DFT results

Ag7Zn3 [C2/m], -2% biaxial strain in the (001) plane by PET-OMAD-S (machine-learned potential) -> strain-induced change in total energy 3.937 meV atom⁻¹, mean in-plane normal stress in the tension-positive convention -2.003 GPa